Computed values

Compound & Symmetry & Theory & Result \\
\hline
La$_2$Au$_3$Al$_4$Sn intermetallic & No. 115 & DFT (r2SCAN) & Drude plasma frequency 4.31 eV; root mean square (RMS) electron velocity on the Fermi surface 6.80 ×10⁵ m/s; electrical resistivity times electron MFP 18.7 ×10⁻¹⁶ Ω m²; minimum plasma frequency 2.70 eV; highest plasma frequency ω$_p$ in any direction 4.93 eV; resistivity scaling figure of merit ρλ for the best axis 14.7 ×10⁻¹⁶ Ω m² \\
MgNi$_5$P (magnesium nickel phosphide) & No. 123 & DFT (r2SCAN) & Drude plasma frequency 3.36 eV; root mean square (RMS) electron velocity on the Fermi surface 2.86 ×10⁵ m/s; electrical resistivity times electron MFP 15.4 ×10⁻¹⁶ Ω m²; minimum plasma frequency 3.30 eV; highest plasma frequency ω$_p$ in any direction 3.46 eV; resistivity scaling figure of merit ρλ for the best axis 14.2 ×10⁻¹⁶ Ω m² \\
Mg$_2$Pd$_3$Pt intermetallic & No. 65 & DFT (r2SCAN) & Drude plasma frequency 5.08 eV; root mean square (RMS) electron velocity on the Fermi surface 6.02 ×10⁵ m/s; electrical resistivity times electron MFP 12.7 ×10⁻¹⁶ Ω m²; minimum plasma frequency 4.26 eV; highest plasma frequency ω$_p$ in any direction 5.81 eV; resistivity scaling figure of merit ρλ for the best axis 10.4 ×10⁻¹⁶ Ω m² \\
ordered In$_{0.8}$Ga$_{0.2}$ & No. 125 & DFT (r2SCAN) & Drude plasma frequency 7.17 eV; root mean square (RMS) electron velocity on the Fermi surface 10.5 ×10⁵ m/s; electrical resistivity times electron MFP 10.6 ×10⁻¹⁶ Ω m²; minimum plasma frequency 6.89 eV; highest plasma frequency ω$_p$ in any direction 7.30 eV; resistivity scaling figure of merit ρλ for the best axis 10.3 ×10⁻¹⁶ Ω m² \\
TiPd$_{12}$Ag$_3$ intermetallic & No. 123 & DFT (r2SCAN) & Drude plasma frequency 4.12 eV; root mean square (RMS) electron velocity on the Fermi surface 3.17 ×10⁵ m/s; electrical resistivity times electron MFP 11.6 ×10⁻¹⁶ Ω m²; minimum plasma frequency 3.49 eV; highest plasma frequency ω$_p$ in any direction 4.40 eV; resistivity scaling figure of merit ρλ for the best axis 10.4 ×10⁻¹⁶ Ω m² \\
Hf$_3$CoNi$_2$ intermetallic & No. 123 & DFT (r2SCAN) & Drude plasma frequency 4.74 eV; root mean square (RMS) electron velocity on the Fermi surface 4.66 ×10⁵ m/s; electrical resistivity times electron MFP 10.6 ×10⁻¹⁶ Ω m²; minimum plasma frequency 3.77 eV; highest plasma frequency ω$_p$ in any direction 5.16 eV; resistivity scaling figure of merit ρλ for the best axis 9.09 ×10⁻¹⁶ Ω m² \\
La$_6$FeAg$_2$ intermetallic & No. 14 & DFT (r2SCAN) & Drude plasma frequency 1.92 eV; root mean square (RMS) electron velocity on the Fermi surface 2.07 ×10⁵ m/s; electrical resistivity times electron MFP 29.8 ×10⁻¹⁶ Ω m²; minimum plasma frequency 1.80 eV; highest plasma frequency ω$_p$ in any direction 2.01 eV; resistivity scaling figure of merit ρλ for the best axis 27.8 ×10⁻¹⁶ Ω m² \\
Nd$_2$Te$_5$ (neodymium telluride) & No. 63 & r²SCAN+rVV10 & Drude plasma frequency 5.48 eV; root mean square (RMS) electron velocity on the Fermi surface 14.6 ×10⁵ m/s; electrical resistivity times electron MFP 24.1 ×10⁻¹⁶ Ω m²; minimum plasma frequency 0.13 eV; highest plasma frequency ω$_p$ in any direction 6.77 eV; resistivity scaling figure of merit ρλ for the best axis 15.8 ×10⁻¹⁶ Ω m² \\
TiCr$_6$Mn$_2$ intermetallic & No. 12 & DFT (r2SCAN) & Drude plasma frequency 2.49 eV; root mean square (RMS) electron velocity on the Fermi surface 2.73 ×10⁵ m/s; electrical resistivity times electron MFP 23.1 ×10⁻¹⁶ Ω m²; minimum plasma frequency 1.67 eV; highest plasma frequency ω$_p$ in any direction 3.04 eV; resistivity scaling figure of merit ρλ for the best axis 15.9 ×10⁻¹⁶ Ω m² \\
Sr$_2$Pt$_3$ intermetallic & No. 64 & DFT (r2SCAN) & Drude plasma frequency 3.22 eV; root mean square (RMS) electron velocity on the Fermi surface 5.93 ×10⁵ m/s; electrical resistivity times electron MFP 30.0 ×10⁻¹⁶ Ω m²; minimum plasma frequency 2.15 eV; highest plasma frequency ω$_p$ in any direction 4.07 eV; resistivity scaling figure of merit ρλ for the best axis 19.9 ×10⁻¹⁶ Ω m² \\
Mg$_2$Ag$_9$In intermetallic & No. 123 & DFT (r2SCAN) & Drude plasma frequency 7.36 eV; root mean square (RMS) electron velocity on the Fermi surface 11.7 ×10⁵ m/s; electrical resistivity times electron MFP 11.1 ×10⁻¹⁶ Ω m²; minimum plasma frequency 6.59 eV; highest plasma frequency ω$_p$ in any direction 7.72 eV; resistivity scaling figure of merit ρλ for the best axis 10.2 ×10⁻¹⁶ Ω m² \\
Y$_3$Mg$_3$Ag$_2$ intermetallic & No. 189 & DFT (r2SCAN) & Drude plasma frequency 3.72 eV; root mean square (RMS) electron velocity on the Fermi surface 3.96 ×10⁵ m/s; electrical resistivity times electron MFP 15.7 ×10⁻¹⁶ Ω m²; minimum plasma frequency 3.42 eV; highest plasma frequency ω$_p$ in any direction 4.26 eV; resistivity scaling figure of merit ρλ for the best axis 10.2 ×10⁻¹⁶ Ω m² \\
ordered Zn$_2$Ga$_{0.5}$Al$_{0.5}$ & No. 47 & DFT (r2SCAN) & Drude plasma frequency 10.45 eV; root mean square (RMS) electron velocity on the Fermi surface 15.2 ×10⁵ m/s; electrical resistivity times electron MFP 7.15 ×10⁻¹⁶ Ω m²; minimum plasma frequency 10.14 eV; highest plasma frequency ω$_p$ in any direction 10.86 eV; resistivity scaling figure of merit ρλ for the best axis 6.61 ×10⁻¹⁶ Ω m² \\
MgCr$_6$Ge$_6$ (magnesium chromium germanide) & No. 38 & DFT (r2SCAN) & Drude plasma frequency 1.57 eV; root mean square (RMS) electron velocity on the Fermi surface 2.47 ×10⁵ m/s; electrical resistivity times electron MFP 51.5 ×10⁻¹⁶ Ω m²; minimum plasma frequency 0.96 eV; highest plasma frequency ω$_p$ in any direction 2.18 eV; resistivity scaling figure of merit ρλ for the best axis 28.6 ×10⁻¹⁶ Ω m² \\
LiYb$_2$InGe$_2$ (lithium ytterbium indium germanide) & No. 62 & DFT (r2SCAN) & Drude plasma frequency 0.96 eV; root mean square (RMS) electron velocity on the Fermi surface 2.37 ×10⁵ m/s; electrical resistivity times electron MFP 146 ×10⁻¹⁶ Ω m²; minimum plasma frequency 0.50 eV; highest plasma frequency ω$_p$ in any direction 1.46 eV; resistivity scaling figure of merit ρλ for the best axis 69.1 ×10⁻¹⁶ Ω m² \\
Ca$_2$ZnIn intermetallic & No. 225 & DFT (r2SCAN) & Drude plasma frequency 5.48 eV; root mean square (RMS) electron velocity on the Fermi surface 8.22 ×10⁵ m/s; electrical resistivity times electron MFP 14.3 ×10⁻¹⁶ Ω m² \\